Computed values

| Compound | System | Theory | Remark | Energy of the heaped or upright form less the flat-lying form [eV] |
|---|---|---|---|---|
| a 4-atom Rh cluster on bare ZrN(100) | unreacted with the surface | DFT (PBEsol) | the same calculation in r2SCAN+rVV10 missed its lab check | -0.06 |
| cluster of 2 Ag atoms on Si(111) terminated by a single H on each top Si atom | unreacted with the surface | rev-vdW-DF2 | the same calculation in r2SCAN+rVV10 missed its lab check | -0.18 |
| W_6/GaN(10-10) (clean surface) | unreacted with the surface | r2SCAN+rVV10 | this method missed its lab check; a larger cell may hold a lower, longer shape; the flat form isn't level | 0.27 |
| supported Ru_6 cluster on 1L PtSe2 (1T polytype) | unreacted with the surface | rev-vdW-DF2 | the same calculation in r2SCAN+rVV10 missed its lab check; rests on an intact structure that is metastable against reacting with the surface; the flat form isn't level | -1.78 |
| a 4-atom Pt cluster on TiN(111), with a full layer of NH in the places of the next N | unreacted with the surface | DFT (PBEsol) | the same calculation in r2SCAN+rVV10 missed its lab check; rests on an intact structure that is metastable against reacting with the surface; an idealized termination | -1.80 |
| 3-atom iridium cluster on the (111) surface of platinum | unreacted with the surface | RPBE | the same calculation in r2SCAN+rVV10 missed its lab check | 0.79 |
| a 6-atom Al cluster on α-cristobalite SiO2(101) with 4.9 F per nm² | unreacted with the surface | rev-vdW-DF2 | the same calculation in r2SCAN+rVV10 missed its lab check; rests on an intact structure that is metastable against reacting with the surface; the flat form isn't level | -0.77 |
| Ru ad-cluster of 2 atoms on a freestanding MoS2 sheet one layer thick, lacking one in 16 of its top S atoms | unreacted with the surface | r2SCAN+rVV10 | this method missed its lab check; only one of the forms has an atom in the vacancy; the heaped form may be barely stable, or a saddle | 3.11 |
| Mo_2/AlN(10-10) (clean surface) | unreacted with the surface | HSE06+D3(BJ)//r2SCAN+rVV10 | the same calculation in r2SCAN+rVV10 missed its lab check | 1.80 |
| supported Rh_6 cluster on bare α-MoO3(010) | unreacted with the surface | rev-vdW-DF2 | the same calculation in r2SCAN+rVV10 missed its lab check; an atom lies within the surface | 0.29 |
| Au_6 cluster on monolayer WSe2 | unreacted with the surface | r2SCAN+rVV10 | this method missed its lab check; the flat form isn't level | -0.05 |
| 5-atom aluminum cluster on the (0001) surface of titanium | unreacted with the surface | r2SCAN+rVV10 | this method missed its lab check; a larger cell may hold a lower, longer shape; the slab's magnetism may be an artefact | 1.34 |
| a 6-atom Rh cluster on monolayer MoSe2 | unreacted with the surface | rev-vdW-DF2 | the same calculation in r2SCAN+rVV10 missed its lab check; the flat form isn't level | -1.04 |
| 4-atom Cu cluster on bare bixbyite In2O3(111) | unreacted with the surface | rev-vdW-DF2 | the same calculation in r2SCAN+rVV10 missed its lab check | -0.33 |
| 3-atom Co nanocluster on adsorbate-free beta-Si3N4(0001) | unreacted with the surface | rev-vdW-DF2 | the same calculation in r2SCAN+rVV10 missed its lab check; a much lower form may have been missed; the surface is metastable, as it has a lower form | 2.97 |
| Ag_2/h-BN monolayer | unreacted with the surface | r2SCAN+rVV10 | this method missed its lab check | -0.13 |
| 5-atom Al cluster on θ-TaN(0001) terminated by one monolayer of NH in the next N positions | unreacted with the surface | RPBE | the same calculation in r2SCAN+rVV10 missed its lab check; an idealized termination; the flat form isn't level | -2.67 |
| Cu_5 cluster on monolayer MoTe2 | unreacted with the surface | DFT (PBEsol) | the same calculation in r2SCAN+rVV10 missed its lab check; the program warned about an electronic state | -0.01 |
| 2-atom Ru nanocluster on adsorbate-free beta-Mo2N(001) | unreacted with the surface | RPBE | the same calculation in r2SCAN+rVV10 missed its lab check; rests on an intact structure that is metastable against reacting with the surface | 1.65 |
| a 4-atom Mo cluster on hydroxylated α-Al2O3(0001), with 15.3 bridging OH per nm² | unreacted with the surface | r2SCAN+rVV10 | this method missed its lab check; the flat form isn't level | -0.14 |
| a 5-atom Rh cluster on bare RuAl(110) | unreacted with the surface | RPBE | the same calculation in r2SCAN+rVV10 missed its lab check; a larger cell may hold a lower, longer shape | 1.16 |
| In_6/MgO(100) (clean surface) | unreacted with the surface | rev-vdW-DF2 | the same calculation in r2SCAN+rVV10 missed its lab check | 0.36 |
| a 6-atom Sn cluster on Ta(110) | unreacted with the surface | DFT (PBEsol) | the same calculation in r2SCAN+rVV10 missed its lab check | 1.09 |
| 5-atom aluminum cluster on the (110) surface of tungsten | unreacted with the surface | r2SCAN+rVV10 | this method missed its lab check | 0.99 |